Mg7Al [P-6m2], neutral Mg vacancy (site 3 of 3), 48-atom cell by DFT (PBEsol) → mean outward relaxation of the nearest neighbours around the defect -0.038 angstrom, maximum host-atom displacement Δr_max 0.039 angstrom